{"formula": "interstitial O in amorphous In-Ga-Zn oxide (In:Ga:Zn = 5:1:6)", "case": "mean over sites", "xc": "HISS", "remark": "a learned potential made the glass; not checked against measurements, and a related check on crystals missed", "(0/-2) defect level below the bottom of the conduction band [eV]": 1.11, "(0/-2) defect level above the top of the valence band [eV]": 1.94}
{"formula": "the reaction 1/2 Ru(s) + RuOF4(g) → 1/2 RuO2(s) + RuF4(g)", "xc": "RPBE//rev-vdW-DF2", "remark": "this method missed its lab check, putting depositions too far uphill", "ΔE_el for the reaction [eV]": 0.09, "Gibbs free energy change at 200 °C for gaseous reactants and products each at 1 bar [eV]": -0.01, "Gibbs free energy change at 300 °C for gaseous reactants and products each at 1 bar [eV]": -0.03, "Gibbs free energy change at 400 °C for gaseous reactants and products each at 1 bar [eV]": -0.05}